Computed values

Compound, Symmetry, System, Method, Remark, Surface energy per unit area [J/m^2]
AgTeSe4(110) surface, "P2/c, #13", 11.9 Å slab, WC, doubtful: it includes the strain energy of another functional's geometry, 0.13
Y3Rh2NiIn3, P-62m, "(10-10) surface, 19.3 Å film", PET-OMat-S (machine-learned potential), -, 1.16
La2PdAgGe2, P-6m2, "(11-20) surface, 11.0 Å film", WC, doubtful: it includes the strain energy of another functional's geometry, 1.32
ordered Hf1.5Zr0.5Rh(110) surface, "P4/mmm, #123", 9.2 Å slab, HSE06, doubtful: it includes the strain energy of another functional's geometry, 1.63
V4CrMn(110) surface, "P4/mmm, #123", 4.1 Å slab, LDA, doubtful: it includes the strain energy of another functional's geometry, 3.36
SrAg3Ga(100) surface, "I4mm, #107", 9.4 Å slab, PBEsol, -, 0.82
Nb2CN(11-20) surface, "P3m1, #156", 4.6 Å slab, PET-OMAD-S (machine-learned potential), -, 2.72
CdIn4Sb4S(11-20) surface, "R3m, #160", 9.1 Å slab, PBEsol, -, 0.36